Computed values

Within HSE06 on r2SCAN geometries, a Ga atom (neighbours O at 1.79, 1.82, 1.88 and 1.90 Å; nearest metal In at 2.96 Å; 3.01 Å from the defect) at interstitial H (charge +1; as a hydroxyl; nearest metals In at 2.6 Å, Ga at 2.6 Å, In at 3.0 Å, Ga at 3.0 Å and Zn at 3.5 Å) in underdense amorphous InGaZnO4 of density 5.53 g/cm³ (remark: such values missed their lab check; a learned potential made the glass; includes a lasting rearrangement of the glass) is found to have a ⁷¹Ga quadrupole coupling constant (C_Q) of 23.0 MHz and an EFG asymmetry parameter η of 0.51.